* Ge$_{5}$Si [P3m1, No. 156]: HSE06 hybrid DFT calculated widest DOS gap near the Fermi level E$_{F}$ 1.092 eV, calculated gap between the highest occupied and lowest unoccupied levels 1.092 eV